Simulation summary

We ran RPBE on a rock-salt TaN(001) barrier layer of 4 atomic planes between fcc Ir(111) leads (layers given from bottom to top, coincidence supercell of 15:10:15 surface cells, strain ≤ 1.5%, close-packed directions rotated by 4° then 4° from one crystal to the next, leads in twin orientation) (remark: the same calculation in r2SCAN missed its lab check; an idealized interface) and found that its work of adhesion between the TaN and the upper Ir is 3.28 J/m².

When the reaction O-H* + RuO4 → O-RuO3(OH)* at a full inhibitor layer of HCOOH (bound by HCOOH + OH* → CHO2* + H2O; 4.1 per nm²), less one molecule per cell, on amorphous SiO2 with 4.1×10¹⁴ OH/cm² (lateral cell area 1.45 nm², under 10 Pa of gas) is calculated with transition-state theory on optB88-vdW//r²SCAN+rVV10 (remark: not checked against measurements; one patch of a glass that a learned potential made; the product can fall back, so it assumes a further step that takes 1 s; the slab has a lower form; with estimated vibrations), the common logarithm of the net per-site reaction rate in s⁻¹ at 150 °C, competition from other reactions ignored is -23.0, the common logarithm of the net per-site reaction rate in s⁻¹ at 250 °C, competition from other reactions ignored is -21.0 and the common logarithm of the net per-site reaction rate in s⁻¹ at 350 °C, competition from other reactions ignored is -19.5.

When the gas-phase reaction Pt(acac)2 → Pt(CH3C(O)CHCO)(acac) + CH3 (acac: acetylacetonate) is calculated with a collision-limit estimate on ωB97M(2)//PBE0-D3(BJ) with Lindemann falloff (remark: not checked against measurements), the common logarithm of an upper bound to k in s⁻¹ at 300 °C, N2 bath gas at 100 Pa is -10.9.

When bis(ethylcyclopentadienyl)ruthenium adsorbed on a full inhibitor layer of methanethiol (bound by MeSH → CH3S* + ½ H2; 6.1 per nm²) on bare Cu(111) (1.48 nm² cell) is calculated with transition-state theory on rev-vdW-DF2//r²SCAN+rVV10 (remark: not checked against measurements; with estimated vibrations), the Arrhenius parameter Ea of molecular desorption at 250 °C is 0.59 eV, the log10 of the rate coefficient for molecular desorption in s⁻¹ at 150 °C is 11.2 and the log10 of the rate coefficient for molecular desorption in s⁻¹ at 250 °C is 12.6.

We ran r²SCAN+rVV10 on perovskite-type BaTiO3 with 2 Al on the Ti sublattice and 1 vacancy on the O sublattice per 8 formula units (lowest-energy configuration found, relaxed to zero stress, space group P4mm) (remark: not checked against measurements) and found that its effective coordination number of Ti is 5.4, its largest deviation of Ti from its ideal lattice site is 0.17 angstrom, its mean aluminum–ligand distance is 1.886 angstrom, its minimum bond length around Al is 1.772 angstrom, its effective coordination number of Al is 4.8 and its largest deviation of Al from its ideal lattice site is 0.32 angstrom.

When the gas-phase abstraction Ru(cymene)(tmm) + OH → Ru(cyclo[C(C(CH3)2)CHCHC(CH3)CHCH])(tmm) + H2O (cymene: p-cymene, tmm: trimethylenemethane) is calculated with transition-state theory with Eckart tunneling on PBE0-D3(BJ)//ωB97X-D3(BJ) (remark: not checked against measurements; overstated, as the saddle lies below the reactants), the log₁₀[k∞(100 °C)/(cm³ molec⁻¹ s⁻¹)] is -9.3, the log₁₀[k∞(200 °C)/(cm³ molec⁻¹ s⁻¹)] is -9.5, the log₁₀[k∞(300 °C)/(cm³ molec⁻¹ s⁻¹)] is -10.0 and the log₁₀[k∞(400 °C)/(cm³ molec⁻¹ s⁻¹)] is -10.3.

We ran rev-vdW-DF2//r²SCAN+rVV10 on the reaction 1/2 O2(g) → O(surface) on Ge(100)-p(2×2) + 1.6 O/nm², adsorbed on the bare buckled-dimer surface (1.28 nm² surface cell) (remark: r2SCAN+rVV10 missed its lab check on metals; a rebuilt layer, which a real surface needn't reach) and found that its integral reaction energy at this coverage, averaged from zero coverage is -2.44 eV and its ΔEr averaged over the coverage interval starting at 0.8 nm⁻² and ending at this coverage is -2.43 eV.

When the Sr–Pd pair (neutral atoms, isolated) (lowest-lying state found, measured from the free-atom dissociation limit) is calculated with scalar-relativistic LDA (remark: not checked against measurements), the interatomic potential at 0.3 Å is 10425.1 eV, the interatomic potential at 0.35 Å is 7078.9 eV, the interatomic potential at 0.4 Å is 5021.4 eV, the interatomic potential at 0.45 Å is 3526.7 eV, the interatomic potential at 0.5 Å is 2540.1 eV and the interatomic potential at 0.6 Å is 1431.3 eV.

When an N atom (bonded to N and C) of gaseous 1,3-diisopropyltriazene (Htriaz) (isolated molecule) is calculated with r²SCAN ΔSCF on r²SCAN+rVV10 geometries, the EB(N 1s) (E_vac = 0, calibrated to one experimental line) is 404.38 eV, the XPS chemical shift of N 1s vs. N bonded to 3 H in NH3(g) is -1.14 eV, the initial-state part of BE(N 1s) − BE(1s of N bonded to 3 H in NH3 gas) is 0.89 eV and the final-state term of ΔBE(N 1s) vs. gas-phase NH3 (reference N bonded to 3 H) is -2.03 eV.

We ran ωB97X-D3(BJ) on gaseous Mo(C2H4)(CO)2 (name: dicarbonyl(ethylene)molybdenum) and found that its shortest central atom–ligand distance d(Mo–C) is 1.900 angstrom, its maximum Mo–C distance (central atom to ligand) is 2.168 angstrom, its θ(C–Mo–C) is 82 degrees and its C-Mo-C2H4 angle is 96 degrees.

We ran r2SCAN on an In atom (bonded to 6 O at 2.07 to 2.43 Å) in amorphous In-Ga-O with In:Ga = 3:1 (quenched, defect-free, sample ID 2) (remark: such values missed their lab check, which had only other elements; a learned potential made the glass; the sign means little, as η is near 1) and found that its C_Q(¹¹⁵In) is -179 MHz and its EFG asymmetry parameter η is 0.95.

When the aqueous equilibrium [VOF(OH)(H2O)3]⁺ ⇌ [VOF(OH)2] + 2 H2O + H⁺ is calculated with DLPNO-CCSD(T)/CBS//B3LYP-D4 plus ωB97M-V/SMD solvation with no outer waters and a literature proton hydration energy (remark: the same calculation in ωB97M-V/SMD missed its lab check; the method's mean absolute error on like measurements is 4.4 log units; a large T1 diagnostic), the pKa value at 25 °C is -6.6.

When a Zn atom (bonded to 4 O; 3.63 Å from the defect) at interstitial H (charge -1; as a hydroxyl; nearest metals Zn at 2.3 Å, Zn at 2.4 Å, Zn at 2.5 Å, Zn at 2.7 Å and Zn at 2.9 Å) in amorphous In-Zn-O with In:Zn = 1:3 is calculated with HSE06 on r²SCAN geometries (remark: such values missed their lab check; a learned potential made the glass; it may ionize in a larger cell; metals trap two of the electrons, and in HSE06 such forms are almost never as stable as charge +1; includes a lasting rearrangement of the glass), the electric quadrupole interaction constant C_Q(⁶⁷Zn) is -18.2 MHz.

When the gas-phase ion-pair formation e⁻ + Ga(EtCp)Me2 → Ga(EtCp)Me⁺ + CH3⁻ + e⁻ is calculated with B2GP-PLYP-D3(BJ)//ωB97X-D3(BJ) (remark: not checked against measurements), the thermodynamic threshold (T = 0 K) is 8.34 eV.

We ran rev-vdW-DF2 on an ordered monolayer of the amine C10H6F17N (R-NH2 → RNH2*, R = 1H,1H,2H,2H-perfluorodecyl) on clean alpha-Al2O3 (0001) (packing density 2.56 molecules/nm², 1 per supercell) (remark: this kind of calculation missed its lab check) and found that its film thickness from the topmost atom of the uncoated substrate to the topmost atom of the monolayer, ignoring hydrogen is 10.4 angstrom.

We ran RPBE at r²SCAN's lattice on interstitial F next to interstitial H in InGaZnO4 [P2/m] (Ga and Zn ordered in rows, charge 0, C1 symmetry, local vibrational mode: the highest of 6, mainly a stretch of O-H) and found that its harmonic frequency calculated in the 84-atom host supercell with one k-point is 3474 cm⁻¹.